amorphous multicomponent oxide with In, Ga and Zn cations in a mole ratio of 1:3:6, O vacancy holding one H (charge 0; as H on metal; the missing O was bonded to 1 In, 2 Ga and 1 Zn; nearest metals Ga at 1.7 Å, Ga at 1.9 Å, Zn at 1.9 Å, In at 2.6 Å and Ga at 3.2 Å) by r²SCAN (remark: not checked against measurements; a learned potential made the glass; this form is never the stable one in HSE06) → RMS field spread σB of the whole In, Ga and H EPR hyperfine pattern about its center of gravity 68.4 mT, RMS field spread σB of the whole In, Ga and H EPR hyperfine pattern about its center of gravity (largest single-nucleus contribution excluded) 43.0 mT, spin participation ratio (as a fraction of a cell of about 150 atoms) 0.057
amorphous multicomponent oxide with In, Ga and Zn cations in a mole ratio of 2:1:1, O vacancy (charge +1; the missing O was bonded to 1 Ga and 2 Zn; nearest metals Ga at 1.8 Å, Zn at 2.0 Å, Zn at 2.8 Å, Zn at 3.0 Å and Zn at 3.3 Å) by r²SCAN (remark: not checked against measurements; a learned potential made the glass; this form is never the stable one in HSE06) → RMS field spread σB of the whole In, Ga and H EPR hyperfine pattern about its center of gravity 89.4 mT, RMS field spread σB of the whole In, Ga and H EPR hyperfine pattern about its center of gravity (largest single-nucleus contribution excluded) 9.5 mT, spin participation ratio (as a fraction of a cell of about 170 atoms) 0.032
amorphous GaZnO_x (Ga/Zn = 2/1), O vacancy (charge +1; the missing O was bonded to 2 Ga and 2 Zn; nearest metals Ga at 1.8 Å, Ga at 2.0 Å, Zn at 2.5 Å, Zn at 2.5 Å and Zn at 2.8 Å) by LAK on r2SCAN geometries (remark: not checked against measurements; a learned potential made the glass; this form is never the stable one in HSE06) → RMS field spread σB of the whole In, Ga and H EPR hyperfine pattern about its center of gravity 54.8 mT, RMS field spread σB of the whole In, Ga and H EPR hyperfine pattern about its center of gravity (largest single-nucleus contribution excluded) 32.0 mT, spin participation ratio (as a fraction of a cell of about 170 atoms) 0.057
amorphous In-Zn oxide (In:Zn = 1:1), O vacancy (charge +1; the missing O was bonded to 2 In and 1 Zn; nearest metals In at 1.9 Å, In at 2.0 Å, Zn at 2.1 Å, Zn at 3.4 Å and Zn at 3.4 Å) by LAK on r2SCAN geometries (remark: not checked against measurements; a learned potential made the glass; it may ionize in a larger cell; this form is never the stable one in HSE06) → RMS field spread σB of the whole In, Ga and H EPR hyperfine pattern about its center of gravity 316.0 mT, RMS field spread σB of the whole In, Ga and H EPR hyperfine pattern about its center of gravity (largest single-nucleus contribution excluded) 57.9 mT, spin participation ratio (as a fraction of a cell of about 160 atoms) 0.057
low-density amorphous InGaZnO4 (5.24 g/cm³), interstitial H (charge 0; as H on metal; nearest metals In at 2.3 Å, Ga at 3.1 Å, In at 3.1 Å, Zn at 3.2 Å and In at 3.2 Å) by r²SCAN (remark: not checked against measurements; a learned potential made the glass; this form is never the stable one in HSE06) → RMS field spread σB of the whole In, Ga and H EPR hyperfine pattern about its center of gravity 36.0 mT, RMS field spread σB of the whole In, Ga and H EPR hyperfine pattern about its center of gravity (largest single-nucleus contribution excluded) 22.6 mT, spin participation ratio (as a fraction of a cell of about 170 atoms) 0.018
amorphous GaZnO_x (Ga/Zn = 1/1), O vacancy (charge +1; the missing O was bonded to 1 Ga and 2 Zn; nearest metals Zn at 1.6 Å, Zn at 2.0 Å, Ga at 2.8 Å, Ga at 3.2 Å and Ga at 3.4 Å) by r²SCAN (remark: not checked against measurements; a learned potential made the glass; this form is never the stable one in HSE06) → RMS field spread σB of the whole In, Ga and H EPR hyperfine pattern about its center of gravity 3.9 mT, RMS field spread σB of the whole In, Ga and H EPR hyperfine pattern about its center of gravity (largest single-nucleus contribution excluded) 3.3 mT, spin participation ratio (as a fraction of a cell of about 160 atoms) 0.037
amorphous multicomponent oxide with In, Ga and Zn cations in a mole ratio of 1:2:1, O vacancy (charge +1; the missing O was bonded to 3 Ga; nearest metals Ga at 1.7 Å, Ga at 2.7 Å, Ga at 3.2 Å, Zn at 3.3 Å and Zn at 3.4 Å) by HSE06 on r2SCAN geometries (remark: not checked against measurements; a learned potential made the glass; this form is never the stable one in HSE06) → RMS field spread σB of the whole In, Ga and H EPR hyperfine pattern about its center of gravity 161.1 mT, RMS field spread σB of the whole In, Ga and H EPR hyperfine pattern about its center of gravity (largest single-nucleus contribution excluded) 8.7 mT, spin participation ratio (as a fraction of a cell of about 170 atoms) 0.018
amorphous GaZnO_x (Ga/Zn = 5/1), O vacancy (charge +1; the missing O was bonded to 3 Ga; nearest metals Ga at 1.8 Å, Ga at 1.9 Å, Ga at 2.9 Å, Zn at 3.7 Å and Ga at 3.7 Å) by r²SCAN (remark: not checked against measurements; a learned potential made the glass; this form is never the stable one in HSE06) → RMS field spread σB of the whole In, Ga and H EPR hyperfine pattern about its center of gravity 124.3 mT, RMS field spread σB of the whole In, Ga and H EPR hyperfine pattern about its center of gravity (largest single-nucleus contribution excluded) 13.1 mT, spin participation ratio (as a fraction of a cell of about 170 atoms) 0.026
amorphous multicomponent oxide with In, Ga and Zn cations in a mole ratio of 2:1:2, O vacancy (charge +1; the missing O was bonded to 1 In, 1 Ga and 1 Zn; nearest metals In at 2.1 Å, Zn at 2.2 Å, Ga at 2.5 Å, Zn at 3.4 Å and Zn at 3.5 Å) by r²SCAN (remark: not checked against measurements; a learned potential made the glass; it may ionize in a larger cell; this form is never the stable one in HSE06) → RMS field spread σB of the whole In, Ga and H EPR hyperfine pattern about its center of gravity 299.4 mT, RMS field spread σB of the whole In, Ga and H EPR hyperfine pattern about its center of gravity (largest single-nucleus contribution excluded) 22.3 mT, spin participation ratio (as a fraction of a cell of about 160 atoms) 0.056
amorphous In-Ga-Zn oxide (In:Ga:Zn = 1:3:2), O vacancy (charge +1; the missing O was bonded to 2 Ga and 1 Zn; nearest metals Zn at 2.0 Å, Ga at 2.3 Å, Ga at 2.4 Å, Ga at 3.0 Å and In at 3.4 Å) by HSE06 on r2SCAN geometries (remark: not checked against measurements; a learned potential made the glass; this form is never the stable one in HSE06) → RMS field spread σB of the whole In, Ga and H EPR hyperfine pattern about its center of gravity 277.4 mT, RMS field spread σB of the whole In, Ga and H EPR hyperfine pattern about its center of gravity (largest single-nucleus contribution excluded) 31.0 mT, spin participation ratio (as a fraction of a cell of about 170 atoms) 0.046
amorphous Ga2O3, O vacancy (charge +1; the missing O was bonded to 3 Ga; nearest metals Ga at 1.7 Å, Ga at 2.0 Å, Ga at 2.3 Å, Ga at 3.3 Å and Ga at 3.3 Å) by r²SCAN (remark: not checked against measurements; a learned potential made the glass; this form is never the stable one in HSE06) → RMS field spread σB of the whole In, Ga and H EPR hyperfine pattern about its center of gravity 68.7 mT, RMS field spread σB of the whole In, Ga and H EPR hyperfine pattern about its center of gravity (largest single-nucleus contribution excluded) 26.9 mT, spin participation ratio (as a fraction of a cell of about 180 atoms) 0.042
amorphous InGaO_x (In/Ga = 1/2), O vacancy (charge +1; the missing O was bonded to 1 In and 2 Ga; nearest metals Ga at 1.7 Å, In at 1.9 Å, Ga at 2.3 Å, In at 2.7 Å and Ga at 3.5 Å) by HSE06 on r2SCAN geometries (remark: not checked against measurements; a learned potential made the glass; this form is never the stable one in HSE06) → RMS field spread σB of the whole In, Ga and H EPR hyperfine pattern about its center of gravity 141.0 mT, RMS field spread σB of the whole In, Ga and H EPR hyperfine pattern about its center of gravity (largest single-nucleus contribution excluded) 89.5 mT, spin participation ratio (as a fraction of a cell of about 180 atoms) 0.034
amorphous InZnO_x (In/Zn = 1/3), interstitial H (charge 0; as H on metal; nearest metals Zn at 1.7 Å, Zn at 1.9 Å, In at 2.1 Å, In at 2.7 Å and Zn at 3.1 Å) by r²SCAN (remark: not checked against measurements; a learned potential made the glass; the structure isn't a minimum in HSE06; this form is never the stable one in HSE06) → RMS field spread σB of the whole In, Ga and H EPR hyperfine pattern about its center of gravity 18.4 mT, RMS field spread σB of the whole In, Ga and H EPR hyperfine pattern about its center of gravity (largest single-nucleus contribution excluded) 13.9 mT, spin participation ratio (as a fraction of a cell of about 150 atoms) 0.067
amorphous In-Ga oxide (In:Ga = 1:1), O vacancy holding one H (charge 0; with one electron trapped on metals) by LAK on r2SCAN geometries (remark: not checked against measurements; a learned potential made the glass; such forms are almost never the stable ones; some sites may ionize in a larger cell) → total In, Ga and H hyperfine broadening of the ESR signal (1σ), average of 5 sites 518.5 mT, second-moment width √M2 of the whole EPR spectrum from In, Ga and H hyperfine couplings (lowest of 5 sites) 97.8 mT, total In, Ga and H hyperfine broadening of the ESR signal (1σ), highest of 5 sites 824.3 mT, 1σ spread over 5 sites in the rms width of the full EPR spectrum due to In, Ga and H hyperfine splittings 305.7 mT
amorphous multicomponent oxide with In, Ga and Zn cations in a mole ratio of 3:1:2, interstitial H (charge 0; as H on metal; nearest metals Zn at 1.8 Å, In at 2.3 Å, In at 2.8 Å, Zn at 3.0 Å and Ga at 3.1 Å) by HSE06 on r2SCAN geometries (remark: not checked against measurements; a learned potential made the glass; the structure isn't a minimum in HSE06; this form is never the stable one in HSE06) → RMS field spread σB of the whole In, Ga and H EPR hyperfine pattern about its center of gravity 25.0 mT, RMS field spread σB of the whole In, Ga and H EPR hyperfine pattern about its center of gravity (largest single-nucleus contribution excluded) 16.1 mT, spin participation ratio (as a fraction of a cell of about 170 atoms) 0.025
amorphous multicomponent oxide with In, Ga and Zn cations in a mole ratio of 1:1:2, interstitial H (charge 0; as H on metal; nearest metals Zn at 1.6 Å, Zn at 2.1 Å, Zn at 2.8 Å, Zn at 3.2 Å and In at 3.3 Å) by HSE06 on r2SCAN geometries (remark: not checked against measurements; a learned potential made the glass; the structure isn't a minimum in HSE06; this form is never the stable one in HSE06) → RMS field spread σB of the whole In, Ga and H EPR hyperfine pattern about its center of gravity 16.1 mT, RMS field spread σB of the whole In, Ga and H EPR hyperfine pattern about its center of gravity (largest single-nucleus contribution excluded) 4.6 mT, spin participation ratio (as a fraction of a cell of about 160 atoms) 0.036
amorphous multicomponent oxide with In, Ga and Zn cations in a mole ratio of 5:1:6, O vacancy (charge +1) by r²SCAN (remark: not checked against measurements; a learned potential made the glass; such forms are almost never the stable ones; most sites may ionize in a larger cell) → total In, Ga and H hyperfine broadening of the ESR signal (1σ), average of 19 sites 178.7 mT, second-moment width √M2 of the whole EPR spectrum from In, Ga and H hyperfine couplings (lowest of 19 sites) 17.7 mT, total In, Ga and H hyperfine broadening of the ESR signal (1σ), highest of 19 sites 467.3 mT, 1σ spread over 19 sites in the rms width of the full EPR spectrum due to In, Ga and H hyperfine splittings 135.5 mT
amorphous InGaO_x (In/Ga = 3/1), O vacancy (charge +1; the missing O was bonded to 1 In and 2 Ga; nearest metals Ga at 1.7 Å, In at 2.1 Å, Ga at 2.1 Å, Ga at 3.2 Å and In at 3.2 Å) by r²SCAN (remark: not checked against measurements; a learned potential made the glass; this form is never the stable one in HSE06) → RMS field spread σB of the whole In, Ga and H EPR hyperfine pattern about its center of gravity 76.2 mT, RMS field spread σB of the whole In, Ga and H EPR hyperfine pattern about its center of gravity (largest single-nucleus contribution excluded) 50.2 mT, spin participation ratio (as a fraction of a cell of about 180 atoms) 0.048
amorphous multicomponent oxide with In, Ga and Zn cations in a mole ratio of 1:4:1, O vacancy (charge +1; the missing O was bonded to 1 In, 2 Ga and 1 Zn; nearest metals Ga at 1.7 Å, Zn at 2.0 Å, Ga at 2.3 Å, In at 2.4 Å and Ga at 3.5 Å) by HSE06 on r2SCAN geometries (remark: not checked against measurements; a learned potential made the glass; this form is never the stable one in HSE06) → RMS field spread σB of the whole In, Ga and H EPR hyperfine pattern about its center of gravity 70.8 mT, RMS field spread σB of the whole In, Ga and H EPR hyperfine pattern about its center of gravity (largest single-nucleus contribution excluded) 4.5 mT, spin participation ratio (as a fraction of a cell of about 170 atoms) 0.034
amorphous In-Ga-Zn oxide (In:Ga:Zn = 2:3:1), O vacancy holding one H (charge 0; as H on metal; the missing O was bonded to 2 In and 2 Ga; nearest metals In at 1.7 Å, Zn at 1.8 Å, Ga at 2.2 Å, Ga at 3.2 Å and Ga at 3.6 Å) by LAK on r2SCAN geometries (remark: not checked against measurements; a learned potential made the glass; it may ionize in a larger cell; this form is never the stable one in HSE06) → RMS field spread σB of the whole In, Ga and H EPR hyperfine pattern about its center of gravity 171.3 mT, RMS field spread σB of the whole In, Ga and H EPR hyperfine pattern about its center of gravity (largest single-nucleus contribution excluded) 27.6 mT, spin participation ratio (as a fraction of a cell of about 170 atoms) 0.050
amorphous Ga-Zn oxide (Ga:Zn = 1:5), O vacancy (charge +1) by HSE06 on r2SCAN geometries (remark: not checked against measurements; a learned potential made the glass; such forms are almost never the stable ones; some sites may ionize in a larger cell; some sites aren't minima in HSE06) → total In, Ga and H hyperfine broadening of the ESR signal (1σ), average of 30 sites 30.7 mT, second-moment width √M2 of the whole EPR spectrum from In, Ga and H hyperfine couplings (lowest of 30 sites) 0.2 mT, total In, Ga and H hyperfine broadening of the ESR signal (1σ), highest of 30 sites 84.4 mT, 1σ spread over 30 sites in the rms width of the full EPR spectrum due to In, Ga and H hyperfine splittings 30.9 mT
amorphous multicomponent oxide with In, Ga and Zn cations in a mole ratio of 4:1:1, O vacancy (charge +1; the missing O was bonded to 2 In and 1 Ga; nearest metals In at 1.5 Å, Ga at 2.6 Å, In at 2.7 Å, Zn at 3.2 Å and In at 4.7 Å) by HSE06 on r2SCAN geometries (remark: not checked against measurements; a learned potential made the glass; this form is never the stable one in HSE06) → RMS field spread σB of the whole In, Ga and H EPR hyperfine pattern about its center of gravity 662.0 mT, RMS field spread σB of the whole In, Ga and H EPR hyperfine pattern about its center of gravity (largest single-nucleus contribution excluded) 8.6 mT, spin participation ratio (as a fraction of a cell of about 170 atoms) 0.019
amorphous InZnO_x (In/Zn = 1/5), interstitial H (charge 0; as H on metal; nearest metals Zn at 1.7 Å, Zn at 1.8 Å, Zn at 2.9 Å, Zn at 3.2 Å and Zn at 3.2 Å) by r²SCAN (remark: not checked against measurements; a learned potential made the glass; this form is never the stable one in HSE06) → RMS field spread σB of the whole In, Ga and H EPR hyperfine pattern about its center of gravity 11.7 mT, RMS field spread σB of the whole In, Ga and H EPR hyperfine pattern about its center of gravity (largest single-nucleus contribution excluded) 5.8 mT, spin participation ratio (as a fraction of a cell of about 150 atoms) 0.066
amorphous In-Ga-Zn oxide (In:Ga:Zn = 2:1:3), O vacancy (charge +1; the missing O was bonded to 1 In, 1 Ga and 2 Zn; nearest metals Ga at 1.8 Å, Zn at 2.2 Å, Zn at 2.3 Å, In at 2.5 Å and Zn at 3.5 Å) by r²SCAN (remark: not checked against measurements; a learned potential made the glass; this form is never the stable one in HSE06) → RMS field spread σB of the whole In, Ga and H EPR hyperfine pattern about its center of gravity 57.7 mT, RMS field spread σB of the whole In, Ga and H EPR hyperfine pattern about its center of gravity (largest single-nucleus contribution excluded) 10.9 mT, spin participation ratio (as a fraction of a cell of about 160 atoms) 0.053